Computed values

diamond (C), substitutional chlorine (Cl_C), net spin moment: 1 μB for charge +2, 2 μB for charge +1 by DFT-r2SCAN (remark: the spin is unsure; this method missed its lab check) -> ε(2+/+) − Ev 0.69 eV, Ec − ε(2+/+) 3.67 eV
antipolar orthorhombic (Pbca) ZrO2 with N on 3.12% of the anion sites and H on 3.12% of the anion sites, Zr32O60N2H2 periodic cell, no epitaxial constraint, relaxed lattice by DFT-r2SCAN (remark: not checked against measurements) -> energy difference from the polar Pca2_1 phase, E − E(Pca2_1) -8.2 meV per formula unit
amorphous In-Ga-Zn-O (In:Ga:Zn = 2:1:2), O atom (bonded to 2 In and 2 Zn; 3.01 Å from the defect) at an O vacancy (charge +2; the missing O was bonded to 1 In, 1 Ga and 2 Zn; nearest metals Ga at 2.1 Å, Zn at 2.4 Å, In at 2.6 Å, Zn at 2.8 Å and In at 3.1 Å) by HSE06 on r2SCAN geometries (remark: such values missed their lab check; a learned potential made the glass; includes a lasting rearrangement of the glass) -> ¹⁷O quadrupole coupling constant (C_Q) 2.21 MHz
4H-SiC (space group P63mc, No. 186), phosphorus–scandium defect pair (P_C–Sc_Si), most favourable atomic arrangement for each defect charge by DFT-r2SCAN (remark: not checked against measurements) -> ε(+/0) − Ev 0.11 eV, pressure coefficient of the (+1/0) charge transition level with respect to the valence band edge 3 meV/GPa, pressure coefficient of EC − ε(+1/0) -1 meV/GPa
monoclinic HfO2, sulfur–copper defect pair (S_O–Cu_i), charge 0, spin 1/2, on the O site with 3 Hf at a mean 2.08 Å, about C1 symmetry, nucleus: Hf with 7 O at 2.08 to 2.25 Å and 1 Cu at 2.84 Å, 2.84 Å from the atom with the most spin by DD-PBE0 on HSE06 geometries (remark: this charge is never the stable one) -> N↑ − N↓ in the atom's Voronoi cell 0.084 electrons
Si2N2O (amorphous, surface groups per nm²: 1.7 NH2, 3.4 OH, 3.4 NH), etch step (*O)SiF3 + HCl(g) → *OH + SiClF3(g) (HCl breaking the last Si-O back bond; once the site has reacted with 2 HF; the site also has a dative bond to *NH2), at the Si coordinated before reaction to three F (1.64, 1.64, 1.67 Å), one N (1.75 Å) and one O (1.77 Å), the 1.77 Å bond breaking, 1.18 nm² cell by RPBE//r2SCAN+rVV10 (remark: not checked against measurements; its edge-sharing tetrahedra may be unusually reactive; one patch of a glass that a learned potential made; one site of one small amorphous model; the by-product is still bonded; the reference surface relaxed to a lower form; the surface is metastable, as it has a lower form) -> energy of the adsorbed products relative to the separated reactants 0.60 eV
bare GaAs (110) substrate, surface As atom (bonded to 3 Ga, and to Mg of the adsorbate; 0.2 Å below the adsorbate-free surface's top heavy atom) beside intact adsorbed MgCp2, adsorption density 0.74 nm⁻² by PBEsol ΔSCF on r2SCAN+rVV10 geometries (remark: its lab check passed, but had no case like this; partly dissociated, with a bond stretched by over 18%) -> As 3d5/2 CLS relative to the substrate component -0.16 eV
cubic BAs, cobalt diffusing interstitially, path: the lowest for long-range travel, charge 0 by DD-r2SCAN (remark: not checked against measurements) -> lowest principal value of the elastic dipole difference, saddle point minus orientation-averaged ground state (positive = expansive) -1.7 eV, second-largest eigenvalue of the migration dipole tensor P_sad − ⟨Pgs⟩, ground state averaged over its orientations, positive sign for dilation 4.8 eV, maximum eigenvalue of the elastic dipole difference P_saddle − ⟨Pgs⟩, with ⟨ ⟩ the average over orientations (positive = expansive) 7.7 eV
the aqueous cleavage of the Si-C bond of SiF3-C(SiH3)3 (a cluster model of SiC or SiCO) by F⁻, 3 further explicit waters, etchant at 1 mol/L, associative path by ωB97M-V/C-PCM//B3LYP-D4 (remark: this method missed its lab check; the change with temperature is unreliable; rough, as its top isn't a saddle) -> log10 of the per-bond transition state theory rate in s⁻¹ at 80 °C in 1 M etchant -1.6
B1 MgO, aluminum–nitrogen defect pair (Al_Mg–N_O), most favourable atomic arrangement for each defect charge by DFT-r2SCAN (remark: the pair may not be bound; not checked against measurements) -> V_rel (q = +2, EF = VBM) 2.6 Å³, ΔV_rel (q = +2, EF = EC) 22.2 Å³
uncoated NiAl(110) substrate, ordered monolayer of the phosphonic acid C11H26NO3P (R-PO(OH)2 → RPO3H* + ½ H2, R = 11-aminoundecyl) by optB88-vdW on rev-vdW-DF2 geometries (remark: this kind of calculation missed its lab check) -> energetically most favourable coverage on a per-molecule basis, of 3.46 and 4.33 4.33 molecules/nm²
clean α-MoO3(010) surface, recoil ejection of O from the surface, O recoil perpendicular to and away from the surface, site 1.95 Å below the outermost atom, 2 O–Mo surface bonds, cell area 1.29 nm², 0 K by PBEsol on r2SCAN geometries (remark: not checked against measurements) -> vertical dissociation energy for removing a neutral oxygen atom at fixed geometry 7.84 eV